[r2SCAN+rVV10] Au₂Se (space group P4/nmm): wavelength of the dip in reflectivity = 560 nm, reflectivity at the dip = 34 %
[r²SCAN] Y₅Ni₃ (space group P6₃/mcm): wavelength of the dip in reflectivity = 540 nm, reflectivity at the dip = 52 %